Simulation summary

Compound & Space group & System & Theory & Remark & Result \\
\hline
reaction Ru(C2H5)Cp(CO)2* → Ru(C2H4)Cp(CO)2* + H* on Ru(10-15) precovered with 8.9 O per nm² & - & simulation cell of 1.69 nm² in the surface plane & harmonic transition-state theory on r²SCAN+rVV10//rev-vdW-DF2 & the same calculation in rev-vdW-DF2 missed its lab check on clean surfaces' barriers; the layer rearranges into a higher form than its reference, and a lower one may exist; the layer has a lower arrangement that the search missed; the search may have missed a lower arrangement of the layer; may be too fast, as any rise to the separated fragments isn't counted; further bonds break past the saddle & log10 of the forward rate constant in s⁻¹ (200 °C) -1.1; log10 of the forward rate constant in s⁻¹ (300 °C) 1.3; log10 of the forward rate constant in s⁻¹ (400 °C) 2.9 \\
first intermediate of Si–O bond scission in Si(OH)F$_2$-OSiH$_3$ (SiO$_2$ cluster model) by aqueous OH⁻ & - & 4 further explicit waters, etchant at 1 mol/L, associative path; at this point: adduct & ωB97M-V/SMD//B3LYP-D4 & - & Si-O Wiberg bond order (bond to the leaving group) 0.67; intrinsic atomic orbital charge on the central Si 1.96 e; intrinsic atomic orbital charge on the leaving O -1.03 e \\
SiC & F-43m & interstitial F at the Si core of the 30° Shockley partial, Burgers vector 1/6⟨112⟩, line along ⟨110⟩, glide plane (111), core structure: glide set, with its core atoms paired along the line, one defect per 12.3 Å of line & r2SCAN & - & distance from F to its nearest atom (in the bulk, charge +1) 1.52 Å; Löwdin charge of F (in the bulk, charge +1) -0.26 e \\
gaseous AlCl(OMe) & - & name: chloro(methoxo)aluminium & binary-encounter-Bethe (BEB) theory on Hartree-Fock orbitals with an ωB97M-V threshold & this method missed its lab check & peak total electron-impact ionization cross section 10.1 Å² \\
the gas-phase protolysis RhCl(CO)2 + CH3C(O)OH → Rh(CH3C(O)O)(CO)2 + HCl & - & - & CCSD(T)//ωB97X-D3(BJ) & the same calculation in ωB97M-V missed its lab check on transition metals' reaction enthalpies & reaction enthalpy at 298 K -48.5 kJ/mol \\
silicon & - & substitutional Pt neighboring substitutional Sb, charge 0, spin 1/2, about Cs symmetry, nucleus: Sb with 3 Si at 2.52 to 2.53 Å and 1 Pt at 2.55 Å, part of the defect, 2.55 Å from the atom with the most spin & PBEsol on HSE06 geometries & - & quadrupole coupling eQVzz/h of ¹²¹Sb 295 MHz; net spin on the atom (in its Voronoi cell) 0.018 electrons \\
monoclinic gallium oxide & - & Cl on the O site neighboring Zn on the Ga site, charge +1, spin 1/2, on the Ga site with 4 O at a mean 1.84 Å and the O site with 3 Ga at a mean 1.91 Å, about C1 symmetry, nucleus: O with 3 Ga at 1.88 to 2.08 Å, 2.34 Å from the atom with the most spin & r²SCAN on HSE06 geometries & in a test radical the isotropic part was over 25% off the all-electron value & isotropic ¹⁷O hyperfine coupling a -67.3 MHz; axial ¹⁷O hyperfine coupling b (A∥ = a + 2b) -52.6 MHz \\
gaseous MoO2(NEt2) & - & name: (diethylamido)dioxomolybdenum & binary-encounter-Bethe (BEB) theory on Hartree-Fock orbitals with an ωB97M-V threshold & not checked against measurements & total electron-impact ionization cross section at 12 eV 0.492 Å² \\